Computed values

At the harmonic transition-state theory on r2SCAN+rVV10//rev-vdW-DF2 level, CH₂CHCC(ads) → CHCHCC(ads) + H(ads) on RuAl(110) with mixed Al/Ru termination (remark: the same calculation in rev-vdW-DF2 missed its lab check on barriers; the slab's lower magnetic state isn't used) shows a log10 of the forward rate coefficient in s⁻¹ at 200 °C of 11.8, a log10 of the forward rate coefficient in s⁻¹ at 300 °C of 12.1, a log10 of the forward rate coefficient in s⁻¹ at 400 °C of 12.3 and a log10 of the backward rate constant in site⁻¹ s⁻¹ at 300 °C and unit coverages of 7.7.

At the harmonic transition-state theory on r2SCAN+rVV10//rev-vdW-DF2 level, the reaction Rh(EtCp)(cod)* + O* → Rh(cyclo[CH2CH2CHCHCH2CHCHCH])(EtCp)* + OH* on Rh(111) precovered with 7.6 O per nm² (1.57 nm² cell, cod: 1,5-cyclooctadiene) (remark: the same calculation in rev-vdW-DF2 missed its lab check on clean surfaces' barriers; includes a transfer of charge that depends on the cell, and is probably overstated; the layer has a lower arrangement that the search missed; the layer rearranges into a higher form than its reference, and a lower one may exist; the search may have missed a lower arrangement of the layer; the slab's lower magnetic state isn't used; may be too fast, as any rise to the separated fragments isn't counted) shows a 200 °C forward rate constant per site at unit coverages, log10(k/s⁻¹) of 4.6, a 300 °C forward rate constant per site at unit coverages, log10(k/s⁻¹) of 6.1 and a 400 °C forward rate constant per site at unit coverages, log10(k/s⁻¹) of 7.1.

At the harmonic transition-state theory on RPBE//rev-vdW-DF2 level, chlorine transfer from adsorbed SiClF₂ to the Si-terminated HfSi(210) surface (b < c < a setting) to form adsorbed SiF₂ shows a log10 of the forward rate coefficient in s⁻¹ at 200 °C of 12.2, a log10 of the forward rate coefficient in s⁻¹ at 300 °C of 12.3, a log10 of the forward rate coefficient in s⁻¹ at 400 °C of 12.4 and a log10 of the backward rate constant in site⁻¹ s⁻¹ at 300 °C and unit coverages of 10.5.

At the harmonic transition-state theory on rev-vdW-DF2 level, the reaction Ru(acac)2(CO)2* → Ru(acac)2(CO)* + CO* on Ru/Si-terminated CsCl-type RuSi(110) (acac: acetylacetonate) (remark: this method missed its lab check on barriers) shows a log10 of the forward rate coefficient in s⁻¹ at 400 °C of 10.6.

According to harmonic transition-state theory on optB88-vdW//rev-vdW-DF2, splitting of SiICH₂CHCH₂* into CH₂CHCH₂* + SiI* on the mixed cobalt/silicon-terminated CoSi₂(110) surface (remark: the same calculation in rev-vdW-DF2 missed its lab check on barriers; the surface itself rearranges) has a log10 of the forward rate coefficient in s⁻¹ at 200 °C of 1.7, a log10 of the forward rate coefficient in s⁻¹ at 300 °C of 3.7 and a log10 of the forward rate coefficient in s⁻¹ at 400 °C of 5.1.

According to harmonic transition-state theory on r2SCAN+rVV10//rev-vdW-DF2, CH₃OH* → CH₃* + OH* on the Mo(110) surface with 1.7 PhEt nm⁻² preadsorbed (1.75 nm² cell, PhEt: ethylbenzene) (remark: the same calculation in rev-vdW-DF2 missed its lab check on clean surfaces' barriers; the search may have missed a lower arrangement of the layer) has a log10 of the forward rate coefficient in s⁻¹ at 200 °C of 3.7, a log10 of the forward rate coefficient in s⁻¹ at 300 °C of 5.5, a log10 of the forward rate coefficient in s⁻¹ at 400 °C of 6.7, a log10 of the backward rate constant in site⁻¹ s⁻¹ at 300 °C and unit coverages of -13.7 and a log10 of the reactive sticking coefficient at 300 °C, neglecting site blocking by the layer of -4.8.

According to harmonic transition-state theory on optB88-vdW//rev-vdW-DF2, the reaction Ru(C2H5)Cp(CO)2* → RuCp(CO)2* + C2H5* on Ru(10-11) (remark: the same calculation in rev-vdW-DF2 missed its lab check on barriers) has a log10 of the forward rate coefficient in s⁻¹ at 200 °C of 4.9, a log10 of the forward rate coefficient in s⁻¹ at 300 °C of 6.6, a log10 of the forward rate coefficient in s⁻¹ at 400 °C of 7.7 and a log10 of the backward rate constant in site⁻¹ s⁻¹ at 300 °C and unit coverages of -4.9.

At the harmonic transition-state theory on RPBE//rev-vdW-DF2 level, the bond scission of adsorbed CH₃CHOH that gives CH₃COH* and H* on platinum (111) shows a log10 of the forward rate coefficient in s⁻¹ at 200 °C of 8.3, a log10 of the forward rate coefficient in s⁻¹ at 300 °C of 9.1, a log10 of the forward rate coefficient in s⁻¹ at 400 °C of 9.6 and a log10 of the backward rate constant in site⁻¹ s⁻¹ at 300 °C and unit coverages of 4.6.

According to harmonic transition-state theory on RPBE//rev-vdW-DF2, the reaction AlI₃* → AlI₂* + I* on Al-terminated Al₃Ti(110) precovered with 6.4 I per nm² (1.4 nm² cell) (remark: the layer rearranges into a higher form than its reference, and a lower one may exist; an adsorbed state may be short-lived; it may split as it lands; the layer has a lower arrangement that the search missed; the surface itself rearranges; only an estimate, as no saddle converged; may be too fast, as any rise to the separated fragments isn't counted; the reactant is unbound in this method, so this means little) has a log10 of the forward rate coefficient in s⁻¹ at 200 °C of 5.2, a log10 of the forward rate coefficient in s⁻¹ at 300 °C of 6.4 and a log10 of the forward rate coefficient in s⁻¹ at 400 °C of 7.3.

According to harmonic transition-state theory on RPBE//rev-vdW-DF2, the reaction CCCC* → 2 C2* on Sc/Si-terminated ScSi(010) (axes c < a < b) has a log10 of the forward rate coefficient in s⁻¹ at 200 °C of 1.7, a log10 of the forward rate coefficient in s⁻¹ at 300 °C of 3.5, a log10 of the forward rate coefficient in s⁻¹ at 400 °C of 4.8 and a log10 of the backward rate constant in site⁻¹ s⁻¹ at 300 °C and unit coverages of 2.4.

At the harmonic transition-state theory on rev-vdW-DF2 level, the elementary step CH₃CH₂I* → CH₃CHI* + H* on the Ir(111) surface precovered by 2.5 Me-amd nm⁻² (1.61 nm² cell, Me-amd: N,N'-dimethylacetamidinate) (remark: this method missed its lab check on clean surfaces' barriers) shows a log10 of the forward rate coefficient in s⁻¹ at 200 °C of 1.8, a log10 of the forward rate coefficient in s⁻¹ at 300 °C of 3.5, a log10 of the forward rate coefficient in s⁻¹ at 400 °C of 4.8 and a log10 of the backward rate constant in site⁻¹ s⁻¹ at 300 °C and unit coverages of 1.4.

According to harmonic transition-state theory on RPBE//rev-vdW-DF2, Al(CH₃)₃I(ads) → Al(CH₃)₃(ads) + I(ads) on Al/Cu-terminated θ-CuAl₂(101) (remark: only an estimate, as no saddle converged) has a log10 of the forward rate coefficient in s⁻¹ at 200 °C of 12.2, a log10 of the forward rate coefficient in s⁻¹ at 300 °C of 12.3, a log10 of the forward rate coefficient in s⁻¹ at 400 °C of 12.4 and a log10 of the backward rate constant in site⁻¹ s⁻¹ at 300 °C and unit coverages of 11.0.

At the harmonic transition-state theory on rev-vdW-DF2 level, the reaction Al(N(CH3)2)3* → Al(N(CH3)2)2* + N(CH3)2* on Al/Sc-terminated Al3Sc(111) precovered with 2.0 Me-amd per nm² (2.03 nm² cell, Me-amd: N,N'-dimethylacetamidinate) (remark: this method missed its lab check on clean surfaces' barriers; may be too fast, as any rise to the separated fragments isn't counted) shows a log10 of the forward rate coefficient in s⁻¹ at 200 °C of 6.0, a log10 of the forward rate coefficient in s⁻¹ at 300 °C of 7.3, a log10 of the forward rate coefficient in s⁻¹ at 400 °C of 8.1 and a log10 of the reactive sticking coefficient at 300 °C, neglecting site blocking by the layer of -0.1.

According to harmonic transition-state theory on r2SCAN+rVV10//rev-vdW-DF2, the reaction Ti(CH2)(CH3)Cp2* → Ti(CH3)Cp2* + CH2* on N/Ti-terminated TiN(100) (remark: the same calculation in rev-vdW-DF2 missed its lab check on barriers; the barrier may be too low, as DFT didn't follow the whole path) has a log10 of the forward rate coefficient in s⁻¹ at 200 °C of 1.3, a log10 of the forward rate coefficient in s⁻¹ at 300 °C of 3.5, a log10 of the forward rate coefficient in s⁻¹ at 400 °C of 5.0 and a log10 of the backward rate constant in site⁻¹ s⁻¹ at 300 °C and unit coverages of 4.9.

According to harmonic transition-state theory on RPBE//rev-vdW-DF2, the reaction Al(MeCp)(CH3)2* → Al(CH3)2* + (MeCp)* on Al-terminated D023-ZrAl3(110) (remark: no saddle, as the path falls straight to the products) has a log10 of the forward rate coefficient in s⁻¹ at 200 °C of 12.3, a log10 of the forward rate coefficient in s⁻¹ at 300 °C of 12.4, a log10 of the forward rate coefficient in s⁻¹ at 400 °C of 12.4, a log10 of the backward rate constant in site⁻¹ s⁻¹ at 300 °C and unit coverages of 6.1 and a log10 of the reactive sticking coefficient at 300 °C of -6.2.

According to harmonic transition-state theory on optB88-vdW//rev-vdW-DF2, the reaction Al(CH2CHCH2)Cl2* → AlCl2* + CH2CHCH2* on Al-terminated NiAl(100) (remark: the same calculation in rev-vdW-DF2 missed its lab check on barriers) has a log10 of the forward rate coefficient in s⁻¹ at 200 °C of 11.5, a log10 of the forward rate coefficient in s⁻¹ at 300 °C of 11.7, a log10 of the forward rate coefficient in s⁻¹ at 400 °C of 11.9, a log10 of the backward rate constant in site⁻¹ s⁻¹ at 300 °C and unit coverages of 7.8 and a log10 of the reactive sticking coefficient at 300 °C of 0.0.